Simulation summary

Task: estimate the r2SCAN with spin–orbit coupling result for Ni9CoSb2 in No. 123.
Answer: local orbital moment on Co for spin quantisation along the c axis 0.083 μ_B and cobalt orbital moment m_orb for S ∥ a 0.080 μ_B

Task: estimate the r2SCAN with HSE06 band edges result for interstitial O in Ba3Zr2O7 in I4/mmm.
Answer: trap level Et − Ev (2+/0) 0.15 eV

Task: estimate the r2SCAN with spin–orbit coupling result for Ir2CoTe6 in No. 12.
Answer: magnetic anisotropy constant K 0.49 MJ/m³ and E_MCA 0.65 meV per magnetic atom

Task: estimate the r2SCAN with spin–orbit coupling result for Fe11WY in No. 44.
Answer: local orbital moment on Y for spin quantisation along the c axis 0.006 μ_B, local orbital moment on W for spin quantisation along the c axis 0.059 μ_B, Y orbital moment for magnetization along the b axis -0.010 μ_B and W orbital moment for magnetization along the b axis 0.061 μ_B

Q: What does r2SCAN with spin–orbit coupling give for In5CrY in No. 123?
A: The local orbital moment on Y for spin quantisation along the c axis is -0.005 μ_B and the yttrium orbital moment m_orb for S ∥ a is -0.005 μ_B.

Task: estimate the r²SCAN result for Ir3CoCa2 in No. 166.
Answer: elastic shear modulus 52.3 GPa, elastic modulus 141 GPa and universal anisotropy 0.85

Q: What does r2SCAN+rVV10 give for P-62m NaO(10-10) on Fd-3m C(110)?
A: The work of interfacial separation is 1.30 J/m2 and the interface dipole barrier is -3.59 eV.

Task: estimate the r2SCAN+rVV10 result for ordered Ba2Sb0.5P0.5 in No. 15.
Answer: per-atom electron population of the occupied Ba(5p) states 6.0, barium 5p band centre (filled states only, valence band top at zero) -14.50 eV, per-atom electron population of the occupied Sb(5s) states 1.8, antimony 5s band centre (filled states only, valence band top at zero) -8.90 eV, per-atom electron population of the occupied Sb(5p) states 4.9 and antimony 5p band centre (filled states only, valence band top at zero) -2.15 eV

Q: What does r2SCAN+U give for CoF2 in No. 62?
A: The magnon velocity (minimum) is 1.0 km/s.

Task: estimate the r2SCAN with spin–orbit coupling result for Bi2Ge2Te5 in No. 160 (remark: The undoped crystal's own electrons and holes change the coefficient by 10 μV/K or more up to 10¹⁹ per cm³ at 300 K, up to 10²⁰ at 600 K and up to 10²⁰ at 900 K, and the second set's often at heavier doping and lower temperature too. Those values, of which some even have their sign reversed, hang on the overlap, and on giving electrons and holes the same relaxation time. r2SCAN can close a real gap. HSE06 gives these bands no gap).
Answer: σc/τ (undoped, 300 K) 1.2 ×10¹⁸ per Ω m s, σc/τ (undoped, 600 K) 2.1 ×10¹⁸ per Ω m s and σc/τ (undoped, 900 K) 3.5 ×10¹⁸ per Ω m s

Q: What does r²SCAN give for Mg2RhIr2Zn5 in P4/mbm?
A: The EFG tensor eigenvalue Vzz for Ir is -9.36 ×10²¹ V/m², the (Vxx − Vyy)/Vzz at the Ir site is 0.70, the magnitude of e²qQ/h at the Ir site is 185 MHz and the frequency of the uppermost Ir NQR line is 99.6 MHz.

Q: What does r²SCAN give for PtMg2Ge in No. 11?
A: The EFG tensor eigenvalue Vzz for Pt is 14.1 ×10²¹ V/m² and the (Vxx − Vyy)/Vzz at the Pt site is 0.10.

Q: What does r2SCAN with spin–orbit coupling give for Ga5Co2Ti in No. 139?
A: The local orbital moment on Co for spin quantisation along the c axis is 0.009 μ_B and the cobalt orbital moment m_orb for S ∥ a is 0.010 μ_B.

Task: estimate the r2SCAN with spin–orbit coupling result for holes in VCa2N3 in No. 15.
Answer: max. power factor/τ (T = 900 K) 32 ×10¹⁰ W/(m K² s)

Task: estimate the r²SCAN result for Zn3Cu2PtHf3 in No. 189.
Answer: (Vxx − Vyy)/Vzz at the Hf site 0.44, EFG tensor eigenvalue Vzz for Pt 10.6 ×10²¹ V/m² and (Vxx − Vyy)/Vzz at the Pt site 0.00

Q: What does r²SCAN give for SnPt2MgSr in No. 119?
A: The EFG tensor eigenvalue Vzz for Pt is -20.6 ×10²¹ V/m² and the (Vxx − Vyy)/Vzz at the Pt site is 0.98.